Within B3LYP-D4/C-PCM, the intermediate in the aqueous cleavage of the Ge-Si bond of Ge(SiH3)2(OH)-SiH3 (a cluster model of SiGe) by HF2⁻ with NH4⁺ (3 further explicit waters, etchant at 1 mol/L, its parts already together, direct path with no adduct; at this point: with the bond broken and a new group on the center) is found to have a distance between the central Ge and the leaving Si of 5.096 angstrom, a new-bond length d(Ge–F) of 1.839 angstrom and a ∠(new ligand–central atom–leaving group) of 79 degrees. beryllia (P6₃mc, no. 186) (B4 structure, tensile axis ∥ [101̄0], uniaxial stress state) was studied in r2SCAN, where its lowest phonon frequency at 12.5% tensile strain (small-supercell wavevectors, translational modes excluded, negative if imaginary) equals 7.09 THz. atomic H adsorbed on Al-terminated γ-TiAl(110) precovered with 7.3 I per nm² (simulation cell of 1.37 nm² in the surface plane) was studied in r²SCAN+rVV10//rev-vdW-DF2 (remark: the same calculation in rev-vdW-DF2 missed its lab check on clean surfaces; the surface itself rearranges; the layer rearranges into a lower form than its reference; an adsorbed state may be short-lived; the search may have missed a lower arrangement of the layer; may include a further rebuilding of the surface; the slab's lower magnetic state isn't used), where its formation energy relative to H₂(g) equals -1.09 eV and its change in E_ads with respect to the pristine surface (positive = less strongly bound) equals -0.46 eV. An N atom (in C8H20N2OTa; bonded to C and Ta) of the adsorbed product of the step O-Ta(NtBu)(NEt2)2* + H2O → O-Ta(NtBu)(NEt2)(OH)* + HNEt2 (earlier: Ta(NtBu)(NEt2)3 binds at O-H and loses NEt2 as HNEt2) on amorphous InGaZnO4 with 6.9 OH per nm² (coverage 0.86 per nm²) was studied in r²SCAN on r²SCAN+rVV10 geometries (remark: one small patch, and a learned potential made the glass; the surface is metastable, as it has a lower form; the product may have lower forms), where its N Bader charge (ground state) equals -1.28 e, its final-state Bader charge of N, including the core-hole charge equals -1.14 e and its ΔN_Bader of the adsorbate (core-hole state minus ground state, overestimates charge transfer) equals 0.22. the reaction HBr* → Br* + H* on Si/Ti-terminated C54-TiSi2(131) (axes a < b < c) was studied in harmonic transition-state theory on optB88-vdW//rev-vdW-DF2 (remark: the same calculation in rev-vdW-DF2 missed its lab check on barriers; probably too high; no saddle, as the path falls straight to the products), where its 300 °C reverse rate constant per site at unit coverages, log10(k/s⁻¹) equals -1.2 and its log10 of the reactive sticking coefficient at 300 °C equals 0.0. Si–Ge bond oxidation in SiH₂(GeH₃)-GeH₃ (SiGe cluster model) by aqueous Cl₂ (one-step oxidation pathway at c_etchant = 1 M, model with 3 additional explicit H₂O) was studied in ωB97M-V/SMD//B3LYP-D4 (remark: this method missed its lab check), where its Gibbs free energy of the reactant complex relative to the separated reactants at 25 °C equals 28.9 kJ/mol, its transition-state free energy relative to infinitely separated reactants at 25 °C (Si–Cl and Ge–Cl bonds form as Si–Ge and Cl–Cl bonds break) equals 106.9 kJ/mol and its Gibbs energy ΔG of the post-reactive complex relative to the reactants at infinite separation (25 °C) equals -317.7 kJ/mol. Within r²SCAN+rVV10, the etch step *Ru + *Br → RuBr(g) (the Ru is an adatom, and takes Br from the terrace) on RuAl(110) with 1.0 Br per nm² on its terrace (1.00 nm² cell) (remark: r2SCAN+rVV10's magnetism here may be an artefact; the open-shell product is less sure) is found to have a ZPE correction to the reaction energy toward the non-interacting products of -0.03 eV. Within binary-encounter-Bethe (BEB) theory on G0W0 levels//ωB97X-D3(BJ), gaseous GaH3(NMe3) (name: trihydrido(trimethylamine)gallium) (remark: not checked against measurements) is found to have a 10 eV total electron ionisation (EI) cross-section of 0.00472 Å², a 12 eV total electron ionisation (EI) cross-section of 0.773 Å², a 15 eV total electron ionisation (EI) cross-section of 2.17 Å², a 20 eV total electron ionisation (EI) cross-section of 5.59 Å², a 30 eV total electron ionisation (EI) cross-section of 10.5 Å² and a 50 eV total electron ionisation (EI) cross-section of 14.6 Å². Within B2GP-PLYP-D3(BJ)//ωB97X-D3(BJ), gaseous Si(allyl)(OMe)3 (name: (allyl)trimethoxysilane) (remark: not checked against measurements) is found to have an adiabatic IP of 8.25 eV. Within optB88-vdW//rev-vdW-DF2, OH adsorbed on Ir(111) precovered with 2.5 Me-amd per nm² (1.61 nm² cell, Me-amd: N,N'-dimethylacetamidinate) (remark: the same calculation in rev-vdW-DF2 missed its lab check on clean surfaces) is found to have a formation energy with H₂O(g) and H₂(g) as reference states of 0.10 eV. Within r²SCAN+rVV10, initially bare NbN(100), after replacing 7.7 N per nm² by 3 F each (0.78 nm² cell) (remark: a rebuilt layer, which a real surface needn't reach; r2SCAN+rVV10's magnetism here may be an artefact; the slab may be too thin) is found to have an avg. Bader partial charge prior to modification, surface Nb binding 1 added F of 1.84 e, a ⟨q_Bader⟩ after modification, surface Nb coordinated by 1 added F of 1.93 e, an average backbond length to N before the modification for surface Nb bound to 1 of the added F (intact backbonds only) of 2.207 angstrom and a mean bond distance from surface Nb carrying 1 added F to its back-bonded N neighbours, intact bonds, after modification of 2.197 angstrom. Within G0W0@ωB97X-D3(BJ)//ωB97X-D3(BJ), gaseous Ru(MeCp)(NH2) (name: amido(methylcyclopentadienyl)ruthenium) (remark: not checked against measurements) is found to have a binding energy of occupied level 7, counted from the highest, with levels of like energy grouped of 12.0 eV, a binding energy of occupied level 8, counted from the highest, with levels of like energy grouped of 12.6 eV, a binding energy of occupied level 9, counted from the highest, with levels of like energy grouped of 13.1 eV, a binding energy of occupied level 10, counted from the highest, with levels of like energy grouped of 13.7 eV, a binding energy of occupied level 11, counted from the highest, with levels of like energy grouped of 14.0 eV and a binding energy of occupied level 12, counted from the highest, with levels of like energy grouped of 14.6 eV. Within HSE06 on r²SCAN geometries, an added lanthanum atom in amorphous SiOₓ at x = 1.75 (midgap Fermi level) (remark: not checked against measurements; the glass is a bond-switching model) is found to have a stable charge state q of 1 e. Within r²SCAN on HSE06 geometries, Mn substituting for Hf in hafnium zirconate (Pc, no. 7) (polar orthorhombic phase, Hf and Zr in alternate (001) planes, charge -1, spin 2, about C1 symmetry, nucleus: Zr with 7 O at 2.04 to 2.25 Å, 3.37 Å from the atom with the most spin) (remark: hardly checked against measurements for such a metal; the isotropic part is numerically unsure by about 3 MHz; the isotropic part lacks core polarization; in a test radical the isotropic part was over 25% off the all-electron value) is found to have a ⁹¹Zr isotropic hyperfine coupling constant of -1.61 MHz. Within r²SCAN ΔSCF on r²SCAN+rVV10 geometries, a Cl atom (bonded to Hf; Cl-Hf 2.30 Å) of intact adsorbed HfCl4 on bare Si(111), with adatoms and rest atoms (2×2) (coverage 0.65 per nm²) (remark: its lab check passed, but had no case like this; the real surface's full reconstruction is left out; partly dissociated, with a bond stretched by over 18%; at best metastable, as a reacted form is lower) is found to have a binding energy Eb of the chlorine 2p3/2 level with respect to the vacuum level of the surface without adsorbates (calibrated to one measured line) of 204.13 eV. Mnᵢ diffusion in Nb₄N₃ (I4/mmm, no. 139) was studied in PBEsol on r²SCAN geometries (remark: not checked against measurements; a lower path may be missing), where its 3D migration barrier equals 2.58 eV and its highest saddle-point energy along the Mn diffusion path relative to bulk Mn equals 6.47 eV.